DFT results

With DFT (PBEsol), we obtain for He_i in W (in the lowest form on its migration path) (remark: this method missed its lab check) a P_min, lowest principal value of the elastic dipole tensor P_ij (P > 0 for expansion) of 10.0 eV, a median of the three elastic dipole tensor eigenvalues (positive when the crystal tends to expand) of 10.7 eV and a P_1 (elastic dipole principal values ordered P_1 ≥ P_2 ≥ P_3, positive for dilatation of the crystal) of 10.7 eV.